Calculated properties

tetragonal RbK2OsO4 (I-4m2, tetragonal), (100) surface, film 9.5 angstroms in thickness
functional: DFT-PBEsol
surface energy: 0.50 J m-2

trigonal Sr2Ca4La (P3m1, trigonal), (11-20) surface, film 9.7 angstroms in thickness
functional: hybrid DFT (HSE06)
remark: doubtful: it includes the strain energy of another functional's geometry
surface energy: 0.47 J m-2